DFT results

| crystal | space group | functional | result |
|---|---|---|---|
| Cs3NaMo2O8 | P-3m1 | PET-OMAD-S (machine-learned potential) | Hill-averaged shear modulus G<sub>H</sub> 12.15 GPa; Young's modulus E in the Hill approximation 31.42 GPa; elastic tensor component C<sub>11</sub> 42.67 GPa; elastic tensor component C<sub>12</sub> 20.54 GPa; elastic tensor component C<sub>13</sub> 8.70 GPa; elastic tensor component C<sub>33</sub> 67.05 GPa |
| TlLaK<sub>2</sub>I<sub>6</sub> | R3, rhombohedral | PET-OMAD-S (machine-learned potential) | bulk elastic modulus 12 GPa |